First-principles data

Within DFT (PBEsol), a (0001)-cut slab of MoPt3Pd3 (thickness t ≈ 9 Å (ordered-cell indices), Cu substitution at the outermost Pd sites) is found to have an electronic density of states near the Fermi level (within about 0.2 eV) of 0.837 states/eV per atom. Within r2SCAN+SOC, TiTaMo2 in P4mm (remark: doubtful: it includes the strain energy of another functional's geometry) is found to have an E_form of -0.1 eV atom⁻¹. Within HSE06+D3(BJ), a two-dimensional crystal of AlPSe3 in R3 (number of layers: 1) is found to have a theoretical band gap of 1.3 eV. A Si-for-Sb substitution in LaNiSb in P63/mmc (substituted fraction x = 1/8) was studied in PET-OMat-S (machine-learned potential), where its substitution energy E_sub equals 0.6 eV. Within DFT (PBEsol), the ZrMoN(100) surface in P4/nmm (8.0 Å thick layer) is found to have a vacuum work function of 3.4 eV. Within DFT (PBEsol), the Rh3Si(101) surface in I4/mcm (6.5 Å thick layer) is found to have a γ_surf of 2.3 J/m2. An As-for-S substitution (site 2 of 2) in Ge3STe2 in P1 (substituted fraction x = 1/8) was studied in DFT (PBEsol), where its theoretical largest gap near E_F equals 0.231 eV and its theoretical energy separation between the highest filled and lowest empty states equals 0.000 eV. the Ti4CuBi2(101) surface in I4/mcm (4.4 Å thick layer) was studied in DFT (LDA) (remark: doubtful: it includes the strain energy of another functional's geometry), where its γ_surf equals 1.5 J/m2. D022 NbPd3 was studied in AM05, where its electronic density of states near the Fermi level (within about 0.4 eV) equals 0.517 states/eV per atom. Sc8Ag4LiMg2Cu in Imm2 was studied in DFT (r2SCAN), where its V/N equals 20 Å^3/atom. Within SOGGA, a neutral Li-on-Ge antisite defect in LiLuPdGe in F-43m (calculated in a cell of 32 atoms) is found to have a theoretical largest gap near E_F of 0.378 eV and a theoretical energy separation between the highest filled and lowest empty states of 0.000 eV. Within r2SCAN+rVV10, CaTlTeI in R3m is found to have a m_h* (harmonic average over directions) of 0.466 m0.